DFT results

Compound, Symmetry, Case, Theory, Result
Si2GeSn, "Cm, monoclinic", -1% uniaxial deformation along [010], HSE06, mean atomic volume 24.8 A^3/atom
In3SiCN3, "Pm, monoclinic", lattice parameters set to Ga3SiCN3 values, AM05, computed min. direct gap 1.924 eV
HfZrGe, "P4/nmm, tetragonal", -, r2SCAN, ρ(300 K) 37.8 μΩ-cm
CsH2I, "Pmmn, orthorhombic", biaxially strained by +0.8% in the (001) plane, r2SCAN, elastic strain energy 0.203 meV atom⁻¹; half-trace of the in-plane stress tensor (compression negative) 0.127 GPa